At the HSE06 level, α-beryllium chloride shows a calculated E_g of 7.90 eV.
According to PBEsol, a nanosheet of Pb2SSe (fixed Sn2SSe cell) (remark: doubtful: the k-points may have missed a band edge, or a crossing of bands) has a calculated E_g of 0.44 eV.
Measurements on unstrained BN (hexagonal, P63/mmc) find a band gap of 5.96 eV (indirect). According to GW (G0W0 from PBE), w-BN [P63mc] (+2% uniaxial strain along [11-20]) has a calculated E_g of 6.79 eV.
At the rev-vdW-DF2 level, Sn6SSe5 [Amm2, no. 38] shows a calculated E_g of 0.20 eV.
According to HSE06, CsAuCuCl3 [Ama2] has a calculated E_g of 2.40 eV.
At the r2SCAN level, ScGaO3 [R3c, no. 161] shows a calculated E_g of 4.26 eV.
Measurements on Mg0.5Zn0.5O (alloy) find a band gap of 4.5 eV (film, metastable solid solution). According to HSE06, MgZnO2 [R-3m] has a calculated E_g of 4.14 eV.
In the lab, unstrained MnSe (NaCl type, Fm-3m) shows a band gap of 2.5 eV. At the AM05+U level, MnSe (manganese selenide) [R-3m, no. 166] (+1.5% biaxial strain in (0001), no Poisson relaxation) shows a calculated E_g of 1.58 eV.
According to PBE, PbZnSe2 [P3m1, no. 156] has a calculated E_g of 0.74 eV.
At the revTPSS level, MnSbO3 [R3m, no. 160] (-3% biaxial strain in (0001), no Poisson relaxation) shows a calculated E_g of 0.00 eV.
According to LDA, Ge2Ga2Te5 [P-3m1, no. 164] (at p = 2 GPa) has a calculated E_g of 0.00 eV.
At the B3LYP level, LaBaAlTiO6 [F-43m, no. 216] (fixed LaPbAlTiO6 cell) shows a calculated E_g of 4.76 eV.